Relaxed structures from a DFT study of interstitial Ge near the interface of HfO2/SiO2 on Si0.75Ge0.25(001) strained to Si

They can include metastable forms and reference structures, such as a clean host or a free molecule. Learned potentials proposed many of the starting structures, and made any amorphous part.

A periodic cell (Ge23H4Hf33O130Si100), relaxed in r2SCAN:
290
Lattice="10.8885 0 0 0 10.8885 0 1.0626 -0.3853 38.1647" pbc="T T T"
O 3.062 2.643 0.217
O 8.463 8.072 0.152
Si 9.579 9.258 0.225
Si 4.226 3.788 0.275
Si 2.115 7.081 0.281
Si 9.341 3.428 0.415
Si 7.311 6.964 0.428
Si 4.285 9.307 0.383
Si 2.017 1.429 0.531
Si 7.613 1.766 0.515
Si 0.397 8.157 1.519
Ge 8.516 5.32 1.62
Si 3.177 5.464 1.594
Si 8.602 -0.005 1.66
Ge 0.27 2.55 1.692
Si 5.842 2.735 1.685
Ge 5.756 8.093 1.751
Ge 3.166 10.784 1.83
Ge 1.692 4.106 2.942
Si 9.972 6.739 2.932
Ge 7.164 9.56 3.047
Si 4.543 1.339 3.095
Si 7.14 4.057 3.121
Si 4.441 6.708 3.137
Si 1.672 9.433 3.081
Si 9.91 1.21 3.179
Ge 3.071 2.694 4.388
Si 8.521 2.657 4.44
Si 0.349 5.42 4.403
Si 3.052 8.096 4.442
Ge 8.562 8.082 4.367
Si 5.814 -0.018 4.495
Si 5.816 5.403 4.508
Si 0.391 10.785 4.516
Si 1.723 1.321 5.832
Si 7.171 1.325 5.818
Si 4.42 4.047 5.802
Si 9.885 4.045 5.794
Si 1.698 6.746 5.785
Si 7.176 6.774 5.839
Si 9.887 9.444 5.809
Si 4.423 9.482 5.818
Ge 8.522 -0.063 7.187
Si 3.092 -0.015 7.194
Si 0.347 2.683 7.189
Ge 5.755 2.657 7.174
Ge 3.058 5.409 7.192
Si 8.54 5.413 7.184
Ge 0.32 8.064 7.194
Si 5.796 8.133 7.201
Si 4.419 1.318 8.61
Si 9.881 1.32 8.567
Si 1.68 4.047 8.579
Ge 7.125 4.072 8.565
Si 9.843 6.74 8.623
Si 4.444 6.767 8.578
Ge 1.691 9.507 8.563
Si 7.139 9.485 8.593
Si 0.28 -0.057 9.946
Si 3.071 2.734 9.934
Si 5.81 -0.023 9.957
Ge 8.476 2.646 9.973
Si 0.327 5.391 9.97
Si 5.754 5.414 9.975
Ge 3.081 8.124 9.982
Si 8.482 8.129 9.971
Si 1.674 1.341 11.17
Si 9.812 4.064 11.306
Si 1.669 6.757 11.348
Si 7.097 6.782 11.317
Si 4.483 9.521 11.311
Si 7.109 1.296 11.421
Si 4.423 4.063 11.388
Si 9.809 9.493 11.382
Ge 3.075 0.059 12.551
Ge 11.155 2.605 12.567
Ge 8.442 5.426 12.72
Si 3.077 5.484 12.725
Si 11.201 8.124 12.71
Si 8.436 -0.074 12.82
Si 5.766 2.68 12.795
Ge 5.779 8.145 12.765
Ge 1.649 4.031 13.902
Si 1.739 9.55 13.901
Si 4.387 1.295 14.127
Si 9.851 1.28 14.09
Si 9.837 6.804 14.112
Si 7.074 4.068 14.186
Si 4.318 6.884 14.2
Ge 7.115 9.481 14.364
Si 0.622 0.13 15.311
Si 2.714 2.463 15.257
Si 11.009 5.165 15.266
Si 8.791 2.93 15.351
Si 3.336 8.734 15.399
Si 5.145 10.372 15.443
Si 5.909 5.728 15.459
Si 8.322 7.796 15.637
O 1.655 1.32 15.758
O 9.911 4.049 15.831
O 7.143 6.703 15.913
H 0.895 5.768 16.371
O 3.083 3.287 16.604
O 8.226 2.167 16.683
O 11.243 10.197 16.71
H 5.407 -0.099 16.85
O 5.131 5.402 16.857
O 2.542 8.623 16.867
O 8.955 8.082 17.127
Si 1.323 9.331 17.705
O 6.497 3.56 18.013
Si 2.602 3.369 18.146
Si 7.87 2.714 18.166
O 10.047 5.898 18.152
O 1.08 3.969 18.269
Si 5.325 4.646 18.265
Si 9.82 7.489 18.373
O 11.265 8.217 18.402
O 9.231 3.463 18.677
O 2.68 1.893 18.769
O 3.843 4.211 18.798
Si 10.508 4.487 18.826
O 1.975 10.255 18.861
O 7.419 1.516 19.126
O 5.945 5.576 19.435
Si 2.043 0.753 19.703
O 9.016 7.74 19.785
O 11.418 1.267 20.036
O 6.612 10.097 20.141
Si 7.486 0.566 20.419
O 10.703 4.76 20.396
O 9.082 0.278 20.608
Si 6.327 5.211 20.967
O 2.885 0.583 21.063
Si 10.351 1.055 21.208
O 7.77 4.559 21.26
Si 9.154 8.016 21.382
Hf 5.929 8.834 21.473
O 5.21 4.19 21.59
O 6.307 6.69 21.654
O 7.022 1.238 21.804
O 3.18 5.79 21.823
O 10.3 9.001 21.756
O 9.98 2.445 22.043
Hf 9.661 4.492 21.988
O 4.071 8.267 22.023
O 9.275 6.61 22.241
O 7.798 8.587 22.185
O 2.776 3.173 22.32
Si 3.814 4.395 22.349
O 1.476 7.731 22.311
O 11.012 0.323 22.496
Si 2.942 7.221 22.523
O 5.333 10.311 22.734
Hf 3.074 1.077 22.968
O 11.219 4.853 23.308
Hf 11.517 9.275 23.289
Hf 7.51 6.672 23.472
O 2.52 9.986 23.46
Hf 6.506 0.895 23.693
O 4.836 2.008 23.732
O 1.517 1.863 23.91
O 3.762 4.629 24.009
O 6.387 5.055 23.97
Hf 10.361 1.584 24.11
O 8.782 4.909 24.1
O 8.332 2.032 24.155
O 3.276 7.242 24.2
O 5.805 7.665 24.168
Hf 1.765 3.875 24.345
Hf 4.369 9.234 24.281
O 11.388 7.875 24.819
O 10.539 -0.243 24.883
Hf 10.348 6.088 24.878
O 8.645 7.512 24.918
Hf 4.952 5.976 25.131
O 6.125 10.204 25.056
O 3.63 0.409 25.203
Hf 7.426 3.658 25.159
O 10.911 3.114 25.416
O 1.291 5.529 25.63
O 6.5 1.726 25.704
Hf 4.458 2.265 25.874
O 2.632 3.068 26.075
O 5.509 4.071 26.08
Hf 2.077 7.363 26.175
O 3.627 8.828 26.177
O 6.596 6.346 26.454
O 3.68 6.068 26.674
O 9.681 6.054 26.737
O 8.493 9.839 26.667
Hf 6.717 -0.172 26.922
Hf 8.197 7.658 26.911
Hf 10.418 10.467 26.94
O 1.344 0.827 26.98
O 1.193 9.174 27.009
Hf 2.913 10.535 27.037
O 7.906 3.832 27.051
O 9.815 1.501 27.203
Hf 0.844 2.769 27.324
O 4.584 0.962 27.508
O 6.379 8.88 27.698
Hf 6.402 4.987 28.018
O 9.889 8.027 28.124
O 1.857 6.959 28.235
O 10.298 3.976 28.325
O 7.152 1.206 28.36
Hf 8.774 2.571 28.528
O 2.136 3.847 28.5
O 4.788 3.736 28.579
Hf 3.283 5.518 28.673
O 7.913 6.27 28.662
Hf 9.846 5.927 28.869
O 5.136 6.435 29.01
O 2.65 9.81 28.998
O 10.521 10.393 29.018
Hf 11.629 8.58 29.12
Hf 5.47 1.963 29.348
O 0.836 1.916 29.485
O 7.163 3.541 29.534
Hf 5.67 8.386 29.529
O 5.303 10.541 29.81
O 3.61 1.577 30.072
O 10.936 7.022 30.25
O 9.185 1.984 30.422
Hf 2.228 3.027 30.389
O 7.304 8.364 30.495
O 2.808 5.132 30.567
Hf 10.796 0.555 30.718
O 9.371 4.811 30.743
Hf 3.505 10.419 30.651
O 4.241 8.494 30.969
O 11.708 9.43 31.03
O 5.69 2.634 31.392
Hf 7.75 3.323 31.529
O 1.793 0.956 31.837
O 11.721 3.762 31.765
Si 10.367 4.63 31.991
Si 7.564 8.476 32.085
O 9.744 0.075 32.342
O 3.333 3.422 32.329
O 6.922 5.004 32.301
Hf 11.003 7.95 32.279
O 2.204 7.25 32.386
O 9.003 7.873 32.383
Hf 2.305 5.219 32.64
O 7.313 9.99 32.573
O 7.675 1.726 32.707
Si 4.705 2.667 32.703
O 11.039 5.882 32.746
O 6.284 7.66 32.785
O 3.115 9.887 32.77
Si 8.315 0.296 33.046
O 4.179 1.154 33.008
O 9.343 3.796 33.001
O 4.525 5.99 33.077
Hf 3.872 7.99 33.059
Si 2.673 0.513 33.154
Si 6.162 6.043 33.234
O 5.413 3.301 34.039
O 11.064 8.768 34.088
O 2.038 0.627 34.606
O 2.29 5.243 34.592
O 8.389 0.189 34.679
Si 9.431 3.706 34.664
O 6.826 6.152 34.724
O 10.915 3.199 34.918
O 3.215 7.693 34.927
O 9.21 5.176 35.221
O 8.314 2.761 35.326
O 9.049 7.709 35.456
Si 10.624 8.209 35.529
O 6.156 1.36 35.64
O 3.682 2.346 35.635
Si 5.247 2.702 35.563
Si 8.179 6.346 35.61
Si 2.279 6.516 35.584
Si 7.78 1.267 35.703
O 11.628 6.975 35.861
Si 2.421 1.422 35.98
H 10.508 1.05 36.357
Ge 11.281 2.382 36.486
O 5.632 3.665 36.828
O 10.823 9.253 36.796
O 2.78 5.986 37.042
O 2.735 0.401 37.209
O 8.182 0.859 37.201
O 7.718 6.166 37.157
H 6.002 9.583 37.39
O 4.214 7.88 37.996

A periodic cell (Ge23H4Hf33O130Si100, charge -2), relaxed in r2SCAN:
290
Lattice="10.8885 0 0 0 10.8885 0 1.0626 -0.3853 38.1647" pbc="T T T"
O 8.455 8.04 0.13
O 2.973 2.622 0.159
Si 9.563 9.235 0.243
Si 4.171 3.732 0.263
Si 2.146 7.112 0.312
Si 7.283 6.959 0.439
Si 4.304 9.344 0.441
Si 1.912 1.421 0.507
Si 7.58 1.664 0.577
Si 9.257 3.323 0.552
Si 0.382 8.133 1.524
Ge 8.454 5.292 1.624
Si 3.17 5.445 1.586
Ge 0.258 2.549 1.735
Si 5.784 2.678 1.666
Si 8.597 10.826 1.716
Ge 5.752 8.091 1.784
Ge 3.099 10.799 1.818
Si 9.943 6.704 2.926
Ge 1.677 4.115 2.964
Si 4.489 1.32 3.105
Si 7.081 4.015 3.116
Si 4.423 6.688 3.145
Si 1.643 9.418 3.088
Ge 7.156 9.529 3.106
Si 9.889 1.194 3.209
Si 8.48 2.635 4.424
Ge 3.044 2.685 4.399
Si 0.316 5.413 4.411
Ge 8.559 8.038 4.387
Si 3.03 8.078 4.428
Si 5.772 -0.032 4.498
Si 5.785 5.384 4.504
Si 0.379 10.77 4.52
Si 1.703 1.303 5.842
Si 7.136 1.312 5.818
Si 4.394 4.037 5.809
Si 9.849 4.022 5.786
Si 1.671 6.741 5.783
Si 7.154 6.74 5.844
Si 9.875 9.425 5.814
Si 4.393 9.46 5.819
Si 3.074 -0.028 7.187
Ge 5.728 2.644 7.169
Si 0.318 2.663 7.172
Ge 3.032 5.398 7.181
Si 8.521 5.393 7.176
Ge 0.302 8.053 7.196
Si 5.774 8.107 7.182
Ge 8.495 10.808 7.168
Si 4.399 1.301 8.605
Si 9.857 1.3 8.55
Si 1.652 4.031 8.564
Ge 7.104 4.058 8.56
Si 4.425 6.749 8.566
Si 9.822 6.722 8.614
Ge 1.676 9.496 8.563
Si 7.114 9.464 8.576
Si 11.143 -0.067 9.925
Si 5.792 -0.041 9.935
Si 3.05 2.72 9.909
Si 0.307 5.378 9.949
Si 8.464 8.114 9.947
Ge 8.459 2.624 9.953
Si 5.73 5.404 9.956
Ge 3.071 8.106 9.966
Si 1.653 1.329 11.148
Si 9.795 4.049 11.285
Si 1.653 6.741 11.33
Si 7.079 6.769 11.294
Si 4.472 9.502 11.296
Si 7.094 1.275 11.403
Si 4.403 4.049 11.367
Si 9.788 9.482 11.36
Ge 3.058 0.045 12.519
Ge 11.138 2.591 12.54
Ge 8.427 5.412 12.686
Si 3.065 5.473 12.7
Ge 5.765 8.128 12.744
Si 11.184 8.115 12.68
Si 8.425 -0.087 12.795
Si 5.749 2.665 12.761
Ge 1.637 4.017 13.876
Si 1.723 9.54 13.879
Si 4.37 1.283 14.094
Si 9.839 1.267 14.068
Si 9.822 6.79 14.081
Si 7.06 4.055 14.155
Si 4.304 6.871 14.184
Ge 7.108 9.466 14.341
Si 2.704 2.451 15.226
Si 10.992 5.152 15.228
Si 0.614 0.125 15.286
Si 8.779 2.925 15.314
Si 5.904 5.715 15.43
Si 3.327 8.728 15.366
Si 5.131 10.361 15.401
Si 8.316 7.781 15.607
O 1.643 1.315 15.745
O 9.896 4.041 15.817
O 7.135 6.689 15.901
H 0.871 5.755 16.341
O 3.085 3.267 16.585
O 8.215 2.17 16.66
O 11.24 10.202 16.701
H 5.391 -0.11 16.811
O 5.145 5.379 16.845
O 2.54 8.623 16.852
O 8.95 8.059 17.11
Si 1.323 9.332 17.683
O 6.5 3.543 18.043
Si 7.879 2.7 18.146
Si 2.609 3.354 18.122
O 10.055 5.89 18.157
O 1.087 3.955 18.264
Si 5.329 4.636 18.255
Si 9.822 7.482 18.352
O 11.264 8.218 18.388
O 9.238 3.449 18.668
O 2.689 1.883 18.762
O 3.845 4.199 18.783
Si 10.515 4.473 18.814
O 1.971 10.246 18.859
O 7.448 1.488 19.103
O 5.936 5.569 19.436
Si 2.053 0.745 19.697
O 9.025 7.735 19.776
O 11.429 1.266 20.036
O 6.629 10.082 20.131
Si 7.505 0.55 20.402
O 10.706 4.738 20.39
O 9.1 0.26 20.602
Si 6.332 5.201 20.963
O 2.89 0.584 21.063
Si 10.361 1.047 21.205
O 7.776 4.55 21.257
Si 9.165 8.005 21.371
Hf 5.939 8.823 21.465
O 5.22 4.182 21.598
O 6.315 6.677 21.656
O 7.043 1.23 21.784
O 3.193 5.782 21.843
O 10.312 8.986 21.756
O 9.986 2.436 22.039
Hf 9.671 4.486 21.986
O 4.078 8.259 22.012
O 9.283 6.6 22.235
O 7.809 8.575 22.177
O 2.782 3.172 22.329
O 1.486 7.721 22.319
Si 3.828 4.386 22.366
O 11.016 0.315 22.495
Si 2.955 7.219 22.531
O 5.365 10.293 22.722
Hf 3.086 1.08 22.977
O 11.224 4.844 23.311
Hf 11.526 9.271 23.288
Hf 7.518 6.669 23.472
O 2.529 9.981 23.453
Hf 6.533 0.893 23.677
O 4.872 2.007 23.701
O 1.515 1.859 23.913
O 3.78 4.614 24.028
O 6.393 5.056 23.984
Hf 10.367 1.584 24.108
O 8.342 2.041 24.149
O 8.787 4.911 24.105
O 3.289 7.243 24.206
O 5.816 7.664 24.169
Hf 4.38 9.247 24.286
Hf 1.774 3.864 24.357
O 11.393 7.876 24.822
O 10.545 -0.244 24.88
Hf 10.356 6.085 24.883
O 8.65 7.513 24.919
Hf 4.963 5.983 25.145
O 6.134 10.208 25.052
O 3.642 0.409 25.183
Hf 7.425 3.657 25.168
O 10.911 3.115 25.42
O 1.299 5.535 25.633
O 6.509 1.735 25.693
Hf 4.448 2.274 25.829
O 2.622 3.077 26.102
O 5.513 4.082 26.105
Hf 2.086 7.371 26.181
O 3.638 8.832 26.183
O 6.597 6.365 26.47
O 3.687 6.075 26.685
O 9.687 6.063 26.742
O 8.498 9.844 26.669
Hf 6.711 -0.151 26.914
Hf 8.206 7.671 26.916
Hf 10.425 10.475 26.936
O 1.348 0.834 26.978
O 1.202 9.182 27.011
Hf 2.932 10.552 27.036
O 7.907 3.846 27.061
O 9.816 1.507 27.208
Hf 0.85 2.778 27.334
O 4.612 0.976 27.497
O 6.384 8.905 27.708
Hf 6.407 5.004 28.037
O 9.897 8.033 28.13
O 1.876 6.979 28.241
O 10.295 3.989 28.328
O 7.164 1.215 28.361
Hf 8.775 2.583 28.531
O 2.123 3.887 28.511
O 4.782 3.802 28.636
Hf 3.308 5.535 28.692
O 7.921 6.282 28.674
Hf 9.852 5.935 28.879
O 5.143 6.487 29.025
O 2.663 9.844 29.009
O 10.533 10.397 29.009
Hf 11.645 8.585 29.118
Hf 5.471 1.97 29.333
O 0.836 1.939 29.466
O 7.167 3.544 29.546
Hf 5.663 8.443 29.534
O 5.296 -0.295 29.835
O 3.597 1.608 30.046
O 10.951 7.026 30.251
O 9.195 1.992 30.425
Hf 2.225 3.051 30.385
O 7.303 8.409 30.491
O 2.816 5.153 30.587
Hf 10.801 0.562 30.696
Hf 3.485 10.472 30.682
O 9.378 4.818 30.758
O 4.243 8.554 30.991
O 11.724 9.43 31.021
O 5.702 2.591 31.396
Hf 7.758 3.303 31.55
O 1.771 0.963 31.805
O 11.733 3.776 31.768
Si 10.374 4.637 32.007
Si 7.57 8.472 32.083
O 9.741 0.019 32.284
O 3.35 3.427 32.338
O 6.904 4.98 32.301
Hf 11.011 7.963 32.283
O 2.213 7.251 32.39
O 9.008 7.857 32.36
O 7.315 9.97 32.618
O 7.711 1.7 32.72
Si 4.702 2.622 32.698
Hf 2.323 5.226 32.651
O 11.053 5.891 32.758
O 6.288 7.644 32.761
O 3.024 9.884 32.806
O 4.124 1.111 32.932
Si 8.349 0.267 33.049
O 9.36 3.79 33.014
Hf 3.88 8.018 33.042
O 4.522 5.998 33.084
Si 2.593 0.522 33.173
Si 6.162 6.033 33.232
O 5.433 3.205 34.039
O 11.046 8.782 34.086
O 1.881 0.746 34.573
O 2.338 5.278 34.624
O 8.525 0.146 34.666
Si 9.55 3.704 34.681
O 6.843 6.143 34.71
O 11.076 3.329 34.853
O 3.244 7.756 34.91
O 8.504 2.694 35.348
O 9.217 5.153 35.252
O 9.06 7.686 35.444
Si 10.62 8.223 35.538
O 6.33 1.315 35.646
O 3.814 2.02 35.582
Si 5.309 2.568 35.562
Si 8.185 6.327 35.622
Si 2.328 6.588 35.593
Si 7.947 1.216 35.72
O 11.666 7.014 35.844
Si 2.311 1.534 35.972
Ge 1.152 3.647 36.436
O 5.603 3.582 36.809
O 10.797 9.255 36.808
O 2.878 6.082 37.023
O 2.463 0.461 37.209
O 8.376 0.771 37.192
H 10.581 2.715 37.211
O 7.693 6.168 37.155
H 6.035 9.615 37.45
O 4.242 7.917 38.039

A periodic cell (Ge23H4Hf33O130Si100, charge +2), relaxed in r2SCAN:
290
Lattice="10.8885 0 0 0 10.8885 0 1.0626 -0.3853 38.1647" pbc="T T T"
Si 4.241 3.773 0.248
Si 2.13 7.062 0.239
O 8.475 8.065 0.19
Si 9.591 9.248 0.192
O 3.086 2.621 0.253
Si 4.302 9.299 0.349
Si 9.364 3.416 0.371
Si 7.32 6.952 0.397
Si 2.03 1.412 0.513
Si 7.629 1.756 0.481
Si 0.416 8.144 1.503
Ge 8.531 5.296 1.602
Si 3.187 5.45 1.583
Si 8.616 -0.012 1.65
Ge 0.278 2.546 1.685
Si 5.862 2.721 1.675
Ge 5.767 8.087 1.745
Ge 3.18 10.76 1.825
Ge 1.704 4.095 2.918
Si 9.986 6.722 2.894
Ge 7.179 9.55 3.022
Si 4.557 1.324 3.066
Si 7.154 4.045 3.105
Si 4.449 6.697 3.117
Si 1.681 9.416 3.065
Si 9.922 1.202 3.164
Si 8.532 2.646 4.436
Ge 3.082 2.678 4.387
Si 0.353 5.403 4.399
Si 3.063 8.083 4.438
Ge 8.579 8.062 4.36
Si 5.824 -0.034 4.494
Si 5.827 5.389 4.496
Si 0.401 10.773 4.507
Si 1.731 1.306 5.819
Si 7.18 1.312 5.804
Si 4.432 4.036 5.785
Si 9.893 4.03 5.784
Si 1.704 6.731 5.767
Si 7.184 6.759 5.822
Si 9.898 9.43 5.79
Si 4.432 9.468 5.806
Si 3.101 -0.029 7.193
Ge 5.765 2.646 7.181
Si 0.356 2.669 7.188
Ge 3.063 5.388 7.195
Si 8.548 5.398 7.183
Ge 0.328 8.05 7.197
Si 5.808 8.118 7.198
Ge 8.528 10.805 7.189
Si 4.425 1.304 8.603
Si 9.887 1.305 8.554
Si 1.686 4.029 8.576
Ge 7.136 4.061 8.56
Si 9.848 6.727 8.615
Si 4.455 6.75 8.563
Ge 1.7 9.493 8.553
Si 7.145 9.466 8.588
Si 3.079 2.717 9.942
Si 0.284 -0.075 9.956
Si 5.816 -0.038 9.96
Ge 8.485 2.627 9.989
Si 0.335 5.378 9.972
Si 5.76 5.398 9.989
Ge 3.088 8.105 9.987
Si 8.489 8.111 9.977
Si 1.678 1.323 11.166
Si 9.819 4.055 11.302
Si 1.674 6.744 11.344
Si 7.103 6.769 11.316
Si 4.489 9.501 11.302
Si 7.111 1.279 11.425
Si 4.427 4.045 11.391
Si 9.811 9.476 11.382
Ge 3.075 0.037 12.572
Ge 11.163 2.587 12.59
Ge 8.443 5.405 12.745
Si 3.08 5.471 12.732
Si 11.204 8.105 12.718
Si 8.438 -0.094 12.829
Si 5.771 2.666 12.808
Ge 5.786 8.132 12.785
Ge 1.65 4.026 13.904
Si 1.742 9.524 13.904
Si 4.391 1.279 14.132
Si 9.853 1.257 14.089
Si 9.843 6.786 14.116
Si 7.076 4.047 14.199
Si 4.316 6.872 14.201
Ge 7.119 9.469 14.372
Si 0.624 0.105 15.331
Si 2.71 2.455 15.276
Si 11.017 5.151 15.295
Si 8.794 2.901 15.377
Si 3.334 8.719 15.421
Si 5.905 5.711 15.483
Si 5.153 10.367 15.463
O 1.649 1.306 15.736
Si 8.332 7.778 15.66
O 9.918 4.024 15.812
O 7.147 6.687 15.89
H 0.91 5.757 16.388
O 3.073 3.286 16.603
O 8.23 2.13 16.689
O 11.25 10.165 16.709
H 5.429 -0.103 16.865
O 5.114 5.404 16.862
O 2.538 8.598 16.867
O 8.965 8.066 17.128
Si 1.324 9.306 17.731
O 6.502 3.56 17.946
O 10.047 5.874 18.125
Si 7.86 2.7 18.177
Si 2.597 3.354 18.162
O 1.076 3.955 18.257
Si 5.329 4.63 18.273
Si 9.82 7.459 18.392
O 11.268 8.185 18.4
O 2.679 1.865 18.742
O 9.23 3.448 18.654
O 3.848 4.189 18.793
Si 10.505 4.471 18.836
O 1.984 10.24 18.857
O 7.375 1.522 19.133
O 5.963 5.552 19.426
Si 2.051 0.74 19.712
O 9.006 7.712 19.78
O 11.427 1.254 20.026
O 6.613 10.079 20.125
Si 7.484 0.546 20.416
O 10.701 4.758 20.392
O 9.088 0.278 20.549
Si 6.34 5.198 20.971
O 2.903 0.568 21.054
Si 10.346 1.043 21.193
O 7.78 4.535 21.237
Si 9.156 8.003 21.382
Hf 5.931 8.827 21.48
O 5.218 4.177 21.576
O 6.325 6.682 21.639
O 10.317 8.985 21.713
O 7.042 1.207 21.807
O 3.186 5.772 21.807
O 9.978 2.433 22.02
Hf 9.66 4.477 21.999
O 4.073 8.248 21.991
O 9.275 6.597 22.233
O 7.808 8.585 22.182
O 2.79 3.152 22.305
Si 3.821 4.38 22.34
O 1.48 7.715 22.291
O 10.991 0.303 22.481
Si 2.947 7.206 22.505
O 5.323 10.307 22.729
Hf 3.09 1.063 22.971
O 11.227 4.839 23.295
Hf 11.52 9.256 23.269
O 2.519 9.971 23.444
Hf 7.515 6.669 23.473
Hf 6.513 0.877 23.699
O 4.848 2 23.731
O 1.519 1.845 23.888
O 3.766 4.616 23.997
O 6.394 5.046 23.955
Hf 10.364 1.565 24.1
O 8.337 2.022 24.146
O 8.789 4.894 24.084
O 5.808 7.659 24.149
O 3.281 7.232 24.182
Hf 1.771 3.857 24.333
Hf 4.366 9.223 24.276
O 11.395 7.857 24.8
Hf 10.355 6.071 24.871
O 8.657 7.501 24.91
O 10.544 10.628 24.87
Hf 7.429 3.644 25.148
Hf 4.956 5.964 25.116
O 6.127 10.187 25.051
O 3.633 0.394 25.185
O 10.917 3.1 25.4
O 1.298 5.512 25.619
O 6.509 1.709 25.703
Hf 4.465 2.255 25.87
O 2.636 3.05 26.061
O 5.514 4.058 26.065
Hf 2.079 7.348 26.159
O 3.63 8.813 26.168
O 6.603 6.329 26.437
O 9.685 6.033 26.727
O 3.685 6.055 26.661
O 8.497 9.824 26.657
Hf 6.72 -0.194 26.919
Hf 8.201 7.644 26.901
Hf 10.421 10.454 26.924
O 1.346 0.813 26.97
O 7.91 3.815 27.041
O 1.192 9.157 26.993
Hf 2.915 10.522 27.021
O 9.819 1.488 27.189
Hf 0.845 2.755 27.306
O 4.585 0.944 27.499
O 6.391 8.851 27.686
Hf 6.405 4.971 28.003
O 9.892 8.006 28.115
O 1.852 6.937 28.22
O 10.301 3.958 28.319
O 7.156 1.185 28.355
Hf 8.776 2.554 28.513
O 2.142 3.825 28.489
O 4.791 3.71 28.56
Hf 3.282 5.501 28.652
O 7.915 6.252 28.651
Hf 9.848 5.91 28.854
O 5.137 6.41 28.998
O 2.652 9.784 28.977
O 10.523 10.376 29.007
Hf 11.632 8.563 29.1
Hf 5.474 1.945 29.33
O 0.84 1.897 29.48
O 7.163 3.522 29.524
Hf 5.683 8.359 29.514
O 5.303 10.505 29.785
O 3.62 1.552 30.076
O 10.935 7.011 30.247
O 9.183 1.966 30.417
Hf 2.234 3.005 30.373
O 7.316 8.347 30.488
O 2.809 5.117 30.555
Hf 3.508 10.389 30.624
Hf 10.798 0.538 30.701
O 9.372 4.793 30.735
O 4.247 8.463 30.957
O 11.723 9.416 31.015
O 5.703 2.606 31.387
Hf 7.759 3.299 31.51
O 1.796 0.944 31.837
O 11.729 3.748 31.755
Si 10.374 4.617 31.976
Si 7.571 8.463 32.075
Hf 11.006 7.933 32.245
O 9.753 0.052 32.336
O 3.342 3.41 32.317
O 6.932 4.981 32.297
O 2.208 7.236 32.378
O 9.008 7.863 32.393
Hf 2.309 5.205 32.611
O 7.315 9.977 32.57
O 7.69 1.717 32.725
Si 4.712 2.653 32.687
O 11.043 5.868 32.738
O 6.291 7.644 32.777
O 3.138 9.873 32.755
Si 8.325 0.278 33.032
O 4.185 1.152 33.038
O 9.351 3.785 32.995
Hf 3.885 7.973 33.026
Si 2.686 0.494 33.135
O 4.532 5.971 33.07
Si 6.168 6.026 33.214
O 5.415 3.292 34.033
O 11.086 8.749 34.073
O 2.057 0.589 34.602
Si 9.436 3.693 34.645
O 2.287 5.223 34.578
O 8.404 0.165 34.675
O 6.836 6.134 34.713
O 10.923 3.185 34.907
O 3.231 7.681 34.92
O 9.225 5.156 35.234
O 8.334 2.747 35.34
Si 5.257 2.687 35.54
Si 2.291 6.503 35.549
O 9.066 7.693 35.466
Si 10.642 8.19 35.5
O 6.166 1.348 35.645
Si 8.19 6.332 35.582
Si 7.79 1.249 35.678
O 3.695 2.333 35.671
O 11.648 6.972 35.884
Si 2.439 1.39 35.956
H 10.492 1.032 36.355
Ge 11.294 2.349 36.44
O 5.643 3.65 36.821
O 10.823 9.245 36.781
O 2.795 5.961 37.022
O 7.723 6.162 37.143
O 2.741 0.381 37.21
O 8.181 0.835 37.192
H 6.019 9.579 37.364
O 4.238 7.861 37.993
